Simulation summary

- Mg2GaSbO6 (R3): r2SCAN+rVV10 mean electron effective mass 0.37 electron masses
- tetragonal BiOCl (P4/nmm): r2SCAN+rVV10 mean electron effective mass 0.37 electron masses
- Pb2MgWO6 (Fm-3m): r2SCAN+rVV10 mean electron effective mass 1.25 electron masses
- quartz-type GaAsO4: r2SCAN+rVV10 mean electron effective mass 0.42 electron masses